Formula; Space group; System; Functional; Remark; Result
Na3B20; Cmmm; r2SCAN structure, axes c < a < b; LAK; -; "product ρλ of resistivity and mean free path (constant mean free path, along a) 22.9 ×10⁻¹⁶ Ω m²; product ρλ of resistivity and mean free path (constant mean free path, along b) 65.1 ×10⁻¹⁶ Ω m²; product ρλ of resistivity and mean free path (constant mean free path, along c) 45.1 ×10⁻¹⁶ Ω m²; product ρλ of resistivity and mean free path (constant mean free path, from the conductivity's mean over directions) 36.9 ×10⁻¹⁶ Ω m²"
bond-breaking step that turns adsorbed Ti(CH₃)(NH₃)Cl₃ into adsorbed Ti(CH₃)(NH₂)Cl₃ plus hydrogen adatom on N/Ti-terminated TiN(100); -; -; optB88-vdW//rev-vdW-DF2; this method puts whole depositions too far uphill; reaction energy (each species adsorbed separately) 0.44 eV
Pca2₁ ZrO₂ with 6.25% Ce on the cation sites; -; -2% biaxial strain relative to the polar phase's (111) plane, lowest-energy orientation for this phase, one Zr₃₀Ce₂O₆₄ SQS cell; r2SCAN+rVV10; -; "mean Bader charge of Ce 2.41 e; mean Bader charge of Zr 2.69 e; mean Bader charge of O -1.33 e"
reaction TiBr4(g) + 2 SiHCl3(g) + 2 H2(g) → TiSi(s) + SiCl4(g) + 4 HBr(g) + 2 HCl(g); -; -; optB88-vdW//rev-vdW-DF2; this method missed its lab check, putting depositions too far uphill; "electronic reaction energy 5.30 eV; reaction free energy with each gas at 1 bar (200 °C) 4.03 eV; reaction free energy with each gas at 1 bar (300 °C) 3.78 eV; reaction free energy with each gas at 1 bar (400 °C) 3.54 eV"
alpha-aluminium oxide; R3̄c; hydrogen-zinc pair (Hᵢ–Zn_Al), charge 0, atom: Zn with 6 O at 1.85 to 2.40 Å, part of the defect; PBEsol ΔSCF on r2SCAN geometries; such values missed their lab check, which had only other elements; core-level Zn 2p binding-energy shift (relative to Zn on Al's site at charge -1) 0.87 eV
cubic SrPd₃O₄; Pm3̄n; crystal structure from r2SCAN; r2SCAN + Boltzmann transport with a constant mean free path; "not checked against measurements; it has a gap, or nearly one, in some functional, so may be no metal"; "transverse orbital magnetoresistance Δρ/ρ (averaged over three axes, with field times mean free path at 100 T nm) 4.1 %; transverse orbital magnetoresistance Δρ/ρ (averaged over three axes, with field times mean free path at 1000 T nm) 140 %; longitudinal orbital magnetoresistance Δρ/ρ (averaged over three axes, with field times mean free path at 100 T nm) 1.4 %; longitudinal orbital magnetoresistance Δρ/ρ (averaged over three axes, with field times mean free path at 1000 T nm) 20 %"
amorphous SiO₂ with 4.1 OH per 100 Å² of surface; -; "reaction [C5H13O2Si]* + Mo(cht)(CO)3 → [C5H13O2Si]Mo(cht)(CO)2* + CO (Mo(cht)(CO)3 = tricarbonyl(cycloheptatriene)molybdenum) at a full inhibitor layer of trimethoxy(propyl)silane (bound by Si(nPr)(OMe)3 + H* → SiC5H13O2* + CH4O; 2.8 per nm²), less one molecule per cell,, slab cell with a surface area of 1.45 nm²"; HSE06-D3(BJ)//r2SCAN+rVV10; "not checked against measurements; one patch of a glass that a learned potential made; the slab has a lower form"; "reaction energy (from the separated reactants to the adsorbed products) 0.68 eV; reaction energy (from the separated reactants to the separated products) 0.82 eV"
the gas-phase reaction Ta(CH3O)5 → Ta(CH3O)4 + CH3O; -; -; a collision-limit estimate on ωB97M-V//PBE0-D3(BJ) with Lindemann falloff; not checked against measurements; log10 of an upper bound on the rate constant in s⁻¹ (300 °C, in 100 Pa of N2) -18.7